compound  symmetry  case  functional  calculated VBM–CBM gap [eV]  observed
HgCaOS  No. 186  -  GW (G0W0 from PBE)  1.55  -
MoAlGeN  No. 187  pressure: 1.5 GPa  r²SCAN  0.00  -
hafnium(IV) silicate  No. 5  -  HSE03  5.99  HfSiO4 (amorphous): band gap 6.0 eV
ordered Ge₀.₅Si₀.₅O₂  No. 65  +0.75% [100] uniaxial strain  PBE0@PBE  5.76  -
CuAgCl₂  No. 156  pressure: 2 GPa  HSEsol  1.94  -
TeMoO₆  No. 11  -  LDA  0.00  -
AlGaSc₂O₆  No. 187  (0001) in-plane biaxial strain of -2%  GGA-PBEsol  3.35  -
Sn₂S₂SeTe  No. 156  ordering with P3m1 symmetry, 10% of pairs unlike  PBE+D3(BJ)  0.00  -
ordered Sc₀.₅In₀.₅N  No. 123  -0.5% [001] uniaxial strain  HSEsol  1.72  -
AlAuAsBr  No. 160  keeping the AuAlAsCl lattice  HSE06  1.88  -
ScGaN2  R-3m  -  HSE06  2.69  -
TaIrO4  P21/c  at 10 GPa  HSE06@PBE  1.68  -
Ti₈N₅  No. 115  (100) in-plane biaxial strain of +0.75%  r²SCAN  0.00  -
ordered GaSe₀.₅S₀.₅  No. 187  -  HSE06@PBE  1.88  -
ThAg₂N₂  No. 147  pressure: 6 GPa  mBJ  1.18  -
Al₅In₂P₂Sb₅  No. 8  -  SCAN  0.58  -
B27 titanium monosilicide  -  (001) in-plane biaxial strain of +1.2%  r²SCAN  0.00  unstrained TiSi (Pnma): band gap 0 eV (metallic, no gap)
GST-124  No. 119  pressure: 0.5 GPa  HSE06  0.00  -
MoWTe4  C2/m  -1% uniaxial strain along [010]  rVV10  0.76  -
CaSrLi₈B₄O₁₂  No. 10  -  HSE06@PBE  6.26  -
TiCrAlC  P3m1  at 2 GPa  GGA-PBE  0.00  -
NbGaTe₂Se₂  -  ultrathin sheet  PBEsol+SOC  0.00  -
scandium orthoaluminate  No. 161  -  GGA-PBEsol  4.70  -
Au₃KS₂  No. 12  +2.25% [001] uniaxial strain  PBE0@PBE  2.78  -